## Sn₃PbO₄, atomically thin sheet, -0.8% in-plane uniaxial strain perpendicular to the shortest lattice vector
GGA-PBE results
remark: doubtful
ionization energy: 5.4 eV

## PbBr₂, atomically thin sheet
HSE06@PBE results
ionization energy: 7.6 eV

## ordered Ta₀.₅Nb₀.₅SeSI₂, atomically thin sheet
GGA-PBEsol results
ionization energy: 5.1 eV

## ZrSSe, atomically thin sheet
GGA-PBEsol results
ionization energy: 5.8 eV

## V2O5, sheet, -0.75% biaxial strain in its plane
GGA-PBE results
ionization energy: 8.8 eV

## HfS₂, atomically thin sheet
MS2 results
ionization energy: 6.6 eV

## ordered AlTe₀.₂₅Se₀.₂₅S₀.₅, atomically thin sheet
GGA-PBEsol results
remark: doubtful
ionization energy: 5.3 eV

## HfTiS2Se2, sheet, +1.5% uniaxial strain along a shortest lattice vector
PW91 results
ionization energy: 5.7 eV

## BiInSe₃, atomically thin sheet
DFT-LDA results
ionization energy: 6.0 eV

## AlOCl, sheet
HSEsol results
ionization energy: 8.9 eV

## InCl₃, atomically thin sheet, cell parameters taken from InBr₃
HSE06@PBE results
ionization energy: 9.3 eV

## ordered Ge₀.₅Sn₀.₅Se₂, atomically thin sheet
GGA-PBE results
ionization energy: 5.8 eV

## CaH₄MgO₄, atomically thin sheet, cell parameters taken from CaH₄CdO₄
optB88-vdW results
ionization energy: 5.1 eV

## ordered Mo₀.₂₅W₀.₇₅Se₂, atomically thin sheet
r²SCAN results
ionization energy: 5.4 eV

## ScInSb2Te6, sheet
MS2 results
remark: doubtful
ionization energy: 4.9 eV

## W₂MoTe₂SSe₃, atomically thin sheet, -0.75% equibiaxial in-plane strain
SCAN results
remark: doubtful
ionization energy: 5.1 eV

## GeSb₂SeTe₃, atomically thin sheet
revPBE results
remark: doubtful
ionization energy: 5.0 eV

## ZrSnS₂Se₂, atomically thin sheet, +3% equibiaxial in-plane strain
HSE results
ionization energy: 6.7 eV

## BiSbSeTe₂, atomically thin sheet, uniaxial strain of +3% parallel to the shortest primitive vector, no Poisson relaxation
GGA-PBEsol results
ionization energy: 5.3 eV

## AlCl₃, atomically thin sheet
DFT-LDA results
ionization energy: 8.0 eV

## WSe2, sheet, on the lattice of WS2
HSE03 results
ionization energy: 5.3 eV

## FePTe₃, atomically thin sheet, +4% in-plane uniaxial strain perpendicular to the shortest lattice vector
DFT-LDA results
ionization energy: 5.0 eV

## ordered Mo₀.₅W₀.₅Te₂, atomically thin sheet
HSE06@PBE results
ionization energy: 4.9 eV

## ordered WS₁.₅Se₀.₅, atomically thin sheet
HSE06@PBE results
ionization energy: 5.7 eV